First-principles data

With PBEsol, we obtain for LuSc2Co [Cmcm] a density of 6.59 g/cm³ and a states at Fermi level of 1.34 per eV per atom.
With r2SCAN+U, we obtain for CrCdKF5 [#47] a density of 3.34 g/cm³ and an energy above competing phases of 170 meV/atom.
Calculations on BaCdO2 [Pnma] with PBE yield a net moment of 0.00 μB per atom.
With r2SCAN+D4, we obtain for BiRh3Hf3Sb2 [#156] an energy of formation of -0.94 eV per atom.
Calculations on Mg2TaN3 [Cc] with r2SCAN yield an energy of formation of -1.31 eV per atom.
With r2SCAN, we obtain for RbCd2Tl2 [I4/mmm] an energy of formation of -0.07 eV per atom.
Calculations on Os3Ir [P63/mmc] with PBE yield a volume of 14.3 Å³ per atom.
Calculations on CaMg2Pt [Pnma] with r2SCAN yield an energy of formation of -0.68 eV per atom.
With an optimally tuned hybrid (PBE-based), we obtain for Ca(ClO4)2·4H2O [#70] a calculated excess of the least direct gap over the band gap, by the optimally tuned hybrid of 0.03 eV, a tuned share of exact exchange at short range of 46.4 % and a spread of the Wannier function that it's tuned on of 2.68 Å².
With r2SCAN, we obtain for chromium diboride (CrB2) [#166] (no spin) an energy of formation of -0.34 eV per atom. When CrB2 (P6/mmm) is measured, the formation enthalpy is -130 kJ/mol, or -0.449 eV/atom (298 K).
With r2SCAN, we obtain for Sn3Rh3Hf2 [#193] (remark: the magnetic order is undecided) a net moment of 0.03 μB per atom.
With r2SCAN, we obtain for Li2CuAlP2 [P-4m2] a density of 3.11 g/cm³, an energy above competing phases of 45 meV/atom and a cohesive energy of 3.54 eV/atom.